At the r2SCAN+D4 level, an Al2As3In(010) slab (Cc) (12.3 Å thick film) shows an electron affinity χ of 3.98 eV.
At the HSE06 level, an AgBi2FS3(010) slab (P21/m) (5.9 Å thick film) shows an electron affinity χ of 3.98 eV.